{"compound": "MoSi₂", "space_group": "I4/mmm, #139", "system": "C11b crystal, pulled along [100], hydrostatic confining pressure held at 8 GPa, other stresses relaxed, stress and strain exclude the hydrostatic preload", "method": "r2SCAN", "smallest Christoffel matrix eigenvalue ρv² over all directions at 10% tensile strain [GPa]": 121.9, "smallest Christoffel matrix eigenvalue ρv² over all directions at 12.5% tensile strain [GPa]": 100.7}
{"compound": "SiF₂/W(110) adsorption system", "method": "r2SCAN+rVV10//rev-vdW-DF2", "remark": "the same calculation in rev-vdW-DF2 missed its lab check on binding energies", "free energy of adsorption with harmonic vibrational contributions at 200 °C and 10 Pa [eV]": -1.77, "free energy of adsorption with harmonic vibrational contributions at 300 °C and 10 Pa [eV]": -1.51, "free energy of adsorption with harmonic vibrational contributions at 400 °C and 10 Pa [eV]": -1.26}
{"compound": "elementary step CH₂NH* + * → CH₂* + NH* on Ru(0001)", "method": "harmonic transition-state theory on rev-vdW-DF2", "remark": "this method missed its lab check on barriers", "log10(kf/s⁻¹) at 200 °C": 3.0, "log10(kf/s⁻¹) at 300 °C": 4.9, "log10(kf/s⁻¹) at 400 °C": 6.2, "base-10 logarithm of the per-site reverse rate constant in s⁻¹ at 300 °C and unit coverages": -3.9, "reactive sticking coefficient at 300 °C (log10)": 0.0}
{"compound": "Pt₅AgSi", "space_group": "P4/mmm, #123", "method": "RPBE", "remark": "not checked against measurements", "ballistic-limit conductance per cross-sectional area, current crossing the (001) plane [×10¹⁵ S/m²]": 0.837, "ballistic-limit conductance per cross-sectional area, current crossing the (100) plane [×10¹⁵ S/m²]": 0.866, "ballistic-limit conductance per cross-sectional area, current crossing the (110) plane [×10¹⁵ S/m²]": 0.853, "ballistic-limit conductance per cross-sectional area, current crossing the (101) plane [×10¹⁵ S/m²]": 0.894, "ballistic-limit conductance per cross-sectional area, current crossing the (111) plane [×10¹⁵ S/m²]": 0.853, "ballistic conductance per area, mean over all planes [×10¹⁵ S/m²]": 0.872}
{"compound": "reaction AlH(dmap)* → AlH* + dmap* on Al/Ni-terminated NiAl(110)", "system": "dmap: 1-dimethylamino-2-propoxide", "method": "optB88-vdW//rev-vdW-DF2", "remark": "this method puts whole depositions too far uphill", "surface reaction energy ΔE, each adsorbate in its own cell [eV]": 0.91}
{"compound": "gas-phase dissociation GaMe2(Me-amd) → GaMe2 + Me-amd", "system": "Me-amd: N,N'-dimethylacetamidinato", "method": "B2GP-PLYP-D3(BJ)//ωB97X-D3(BJ)", "remark": "not checked against measurements", "BDE at 0 K [eV]": 4.35}
{"compound": "Ti(HI)NI₂ on N/Ti-terminated TiN(100)", "method": "rev-vdW-DF2", "remark": "a bond is so stretched that an adsorbate may be little more than its pieces", "total net Bader charge summed over the adsorbate atoms [e]": -0.70, "adsorption-induced work function change at a coverage of one adsorbate per 1.07 nm² [eV]": 0.91, "maximum harmonic vibrational wavenumber of the adsorbate [cm-1]": 2050}
{"compound": "amorphous 2:1:1 indium-gallium-zinc oxide", "system": "Zn atom (with a share of the trapped electrons; neighbours O at 1.94 and 2.07 Å; H at 1.77 Å; nearest metal In at 2.56 Å; 1.47 Å from the defect) at an O vacancy holding one H (charge -1; as H on metal; the missing O was bonded to 2 In and 2 Zn; nearest metals Zn at 1.5 Å, Zn at 2.1 Å, In at 2.5 Å, In at 2.5 Å and In at 2.9 Å)", "method": "HSE06 ΔSCF on r2SCAN geometries", "remark": "not checked against measurements; a learned potential made the glass; it may ionize in a larger cell; metals trap two of the electrons, and in HSE06 such forms are almost never as stable as charge +1; includes a lasting rearrangement of the glass; without the cell's charged background, about 0.2 eV higher per unit of positive charge", "Zn 2p core-level binding energy shift relative to the Zn average in the defect-free film [eV]": 0.19}
{"compound": "fluorinated α-Al2O3(0001), with 15.3 F per nm²", "system": "ligand transfer F* + AlCl(CH3)2 → Cl* + AlF(CH3)2, which hands Cl to a top Al atom (originally bonded to 3 O and 3 F), 1.37 nm² cell", "method": "rev-vdW-DF2//r2SCAN+rVV10", "remark": "not checked against measurements", "adsorption energy before reaction (negative if bound) [eV]": -0.34, "overall reaction energy for the lowest-energy surface structure found, separated reactants to separated products [eV]": 0.86}
{"compound": "a rearranged form of fluorinated wurtzite ZnO(10-10), with F, after adsorbing 1.5 HF per nm²", "system": "1.34 nm² cell", "method": "r2SCAN+rVV10", "remark": "a rebuilt layer, which a real surface needn't reach", "number of broken back bonds per cell": 18}
{"compound": "solid SnF₄", "space_group": "I4/mmm", "system": "etch reaction SnF4(s) + 2 CH4(g) → SnF2(CH3)2(g) + 2 HF(g)", "method": "RPBE//r2SCAN+rVV10", "remark": "only r2SCAN+rVV10 has a lab check's verdict", "net reaction energy per atom removed [eV]": 1.29}
{"compound": "Ca-doped polar orthorhombic ZrO₂ (Pca2₁) with Ca on 3.12% of cation sites and charge-compensating vacancies on 1.56% of O sites", "system": "(111) thin film under 0% biaxial strain, one quasirandom Zr₃₁CaO₆₃ supercell", "method": "r2SCAN+rVV10", "Born effective charge Z* of Ca (average) [e]": 2.55, "Born effective charge Z* of Zr (average) [e]": 5.34, "Born effective charge Z* of O (average) [e]": -2.67}
{"compound": "bare C54-TiSi2(001)", "system": "Cl atom (bonded to Ta) of intact adsorbed TaCl5, coverage 0.64 per nm²", "method": "r2SCAN on r2SCAN+rVV10 geometries", "remark": "the thin slab distorts; the surface is metastable, as it has a lower form; at best metastable, as a reacted form is lower", "initial-state Bader charge of Cl (no core hole) [e]": -0.62}
{"compound": "Si–N acid hydrolysis with H₃O⁺(aq) at Si(NH₂)₂-NH in cyclo-Si(NH₂)₂NH(SiH₂NH) (Si3N4 cluster model)", "system": "microsolvated by 3 extra waters, 1 mol/L etchant, associative route", "method": "DLPNO-CCSD(T)/CBS//B3LYP-D4 plus ωB97M-V/SMD solvation", "remark": "this method missed its lab check; the change with temperature is unreliable; probably overstates the barrier, as another protonated group would leave first; ωB97M-V's Si-N barriers are far below those from measured etch rates", "log10 of the per-bond transition state theory rate in s⁻¹ at 80 °C in 1 M etchant": 8.8, "log10 of the per-bond transition state theory rate in s⁻¹ at 160 °C in 1 M etchant": 9.1}
{"compound": "m-ZrO₂", "system": "chlorine replacing oxygen, q = -1, 3-fold coordinated O site, host O–Zr bond lengths 2.05–2.16 Å", "method": "r2SCAN", "net Bader charge of one zirconium atom located 5.2 Å from the centre of the defect [e]": 2.57, "net Bader charge of one zirconium atom located 5.3 Å from the centre of the defect [e]": 2.51}
{"compound": "gaseous SiHFBr⁻", "system": "singlet, anion of: bromofluorosilyl radical", "method": "ωB97X-D3(BJ)", "ZPE [eV]": 0.289}
{"compound": "coherently strained V on Au(110)", "method": "PBEsol", "remark": "the same calculation in r2SCAN+rVV10 missed its lab check on wetting; a layer relaxed to another structure in this method", "ΔE per atom for adding monolayer 2 from unstrained bulk metal [eV]": 0.40, "ΔE per atom for adding monolayer 3 from unstrained bulk metal [eV]": -0.16}
{"compound": "InGaZnO₄ in the amorphous phase", "system": "O atom (bonded to 1 In, 1 Ga and 2 Zn; 3.21 Å from the defect) at an O vacancy (charge +2; the missing O was bonded to 2 Ga and 1 Zn; nearest metals Ga at 2.1 Å, Zn at 2.2 Å, Ga at 2.6 Å, Zn at 3.0 Å and In at 3.2 Å)", "method": "HSE06 on r2SCAN geometries", "remark": "such values missed their lab check; a learned potential made the glass", "¹⁷O quadrupole coupling constant (C_Q) [MHz]": -2.93}
{"compound": "Mo(CO)(N₂) → Mo(N₂) + CO (gas phase)", "method": "PBE0-D3(BJ)//ωB97X-D3(BJ)", "remark": "not checked against measurements; a ground state's spin is unsure; a ligand is only loosely held, with no true bond", "BDE at 0 K [eV]": 1.45}
{"compound": "otherwise hydrogen-terminated Si(110) surface", "system": "band of the bend of SiH bonded to three Si (2 modes per cell) at the reacting site after the step SiH3* → SiH* + H2(g) (at two bonded surface atoms (Si-SiH3 and Si-H)), 1.3 nm² surface cell", "method": "r2SCAN+rVV10", "remark": "not checked against measurements; this method's intensities are noisy on Si and Ge, and weak ones by twofold or more; the product may have lower forms", "infrared band strength per cell for out-of-plane polarisation [km/mol]": 2.8}
{"compound": "polar orthorhombic (space group No. 29) HfO₂ co-substituted with Gd (6.25% of cation sites) and Ce (3.12% of cation sites) plus compensating O-site vacancies (1.56% of O sites)", "system": "zero stress, one Hf₂₉Gd₂CeO₆₃ SQS supercell, best unconstrained minimum-energy path found for switching 32 f.u.", "method": "r2SCAN+rVV10", "remark": "not checked against measurements", "polarization switching barrier [meV per formula unit]": 54.4}
{"compound": "gaseous Mo(SiH3O)(OH)F2", "method": "ωB97M-V//ωB97X-D3(BJ)", "remark": "the singlet is spin-contaminated, so the true gap may be twice this", "singlet–triplet gap (ES − ET) [kJ mol⁻¹]": 33.0}
{"compound": "F-doped amorphous In-Zn-O (one F_O, In:Zn = 1:5)", "system": "charge -1, as a fluoride ion, with two electrons trapped near it, with F bonded to Zn at 2.07 Å, In at 2.24 Å, In at 2.49 Å", "method": "r2SCAN", "remark": "a learned potential made the glass; in a larger cell the conduction band may take its electrons", "highest harmonic frequency from a partial Hessian of the defect atoms only [cm-1]": 330, "Bader charge of that F [e]": -0.82}
{"compound": "a 5-atom Ru cluster on α-cristobalite SiO2(101) with 4.9 NH2 per nm²", "system": "lowest form found, unreacted with the surface", "method": "r2SCAN+rVV10", "remark": "this method missed its lab check; may include a change of the surface itself; rests on an intact structure that is metastable against reacting with the surface; the surface is metastable, as it has a lower form", "dissociation energy into adsorbed 3-atom and 2-atom clusters [eV]": 3.65}
{"compound": "gaseous GeF3Cl", "system": "name: chlorotrifluorogermane", "method": "ωB97M-V//ωB97X-D3(BJ)", "vertical ionisation energy (VIE) [eV]": 13.40}
{"compound": "tetragonal (P42/nmc) HfO2 with Gd on 12.5% of the cation sites and compensating vacancies on 3.12% of the O sites", "system": "clamped to the polar phase's (111) plane at -2% biaxial strain, in its own lowest orientation, one quasi-random Hf28Gd4O62 cell", "method": "r2SCAN", "remark": "the same calculation in r2SCAN+rVV10 missed its lab check; the tetragonal cell is distorted, and is tetragonal only on average", "mean static dielectric constant at fixed strain": 30.9, "static relative permittivity perpendicular to the film plane, strain held fixed, 4-fold axis inclined about 55° to the normal": 33.7, "smallest principal component of the clamped static dielectric tensor": 26.0, "intermediate principal value of the clamped static dielectric tensor": 29.8, "maximum principal value of the clamped static dielectric tensor (constant strain)": 36.8}
{"compound": "gas-phase reaction Nb(NtBu)H3 → Nb(NtBu)H2 + H", "method": "PBE0-D3(BJ)", "remark": "not checked against measurements", "bond dissociation enthalpy, ΔH_298 [kJ mol⁻¹]": 287.4, "entropy change of the reaction at 298 K and 1 bar [J/(mol K)]": 127}
{"compound": "isolated neutral P–Pt atom pair", "system": "energies in the center-of-mass system, collision at zero impact parameter, lowest state found", "method": "scalar-relativistic ωB97M-V", "remark": "not checked against measurements", "closest-approach distance at 300 eV [Å]": 0.820, "closest-approach distance at 1000 eV [Å]": 0.584, "closest-approach distance at 3000 eV [Å]": 0.4104}
{"compound": "Ta at the Ru/TiN coincidence phase boundary, (0001) plane of Ru against the Ti-terminated (111) plane of TiN", "system": "most stable site, solute coverage 1 atom per 1.01 nm², 16:13 coincidence cell, 13.9° rotation, TiN strained 0.3% and 0.3%", "method": "r2SCAN", "remark": "an idealized interface, with no sites tried inside the TiN", "distance from the Ta solute to the nearest Ru atom [Å]": 2.61, "net atomic charge of the Ta solute (Bader) [e]": 1.41, "local magnetic moment of the Ta solute from Hirshfeld analysis [Bohr magnetons]": 0.00, "Ta solute Voronoi volume [Å^3]": 14.1}
{"compound": "aqueous-phase scission of the indium–arsenic bond in InCl₂(H₂O)-AsH₂ (a molecular model for InAs) by HCl", "system": "3 extra explicit H2O, [preassociated etchant] = 1 M, via initial coordination of the entering group to the metal", "method": "ωB97M-V/SMD//B3LYP-D4", "remark": "this method missed its lab check; the metal has fewer neighbors than in many solids, so may react far more easily than its film; the metal may hold too few waters; ωB97M-V's barriers on metals are below measured ones", "Gibbs free energy barrier at 25 °C (largest rise from the reactants or any preceding minimum) [kJ mol⁻¹]": 51.0, "log10 of the pseudo-first-order Eyring rate constant per bond in s⁻¹ at 25 °C and 1 mol/L preassociated etchant": 3.9}
{"compound": "amorphous InGaO_x (In/Ga = 3/1)", "system": "In atom (bonded to 6 O; 3.14 Å from the defect) at interstitial H (charge +1; as a hydroxyl; nearest metals Ga at 2.3 Å, In at 2.6 Å, In at 2.8 Å, In at 3.0 Å and In at 3.0 Å)", "method": "r2SCAN", "remark": "not checked against measurements; a learned potential made the glass; without the cell's charged background, about 0.2 eV higher per unit of positive charge; with the core hole its sign may differ", "In 1s BE shift (initial state only) vs. mean In BE of the defect-free film [eV]": -0.40, "defect-induced initial-state shift in the In 1s binding energy of the same atom [eV]": 0.10}
{"compound": "Pt(CH₂CHCH₂)(CH₂CCH₂)/Pt(111) adsorption system", "method": "RPBE//rev-vdW-DF2", "remark": "the same calculation in rev-vdW-DF2 missed its lab check", "formation energy, ΔE_form, using solid Pt, CH₄ gas and H₂ gas as references [eV]": 6.99}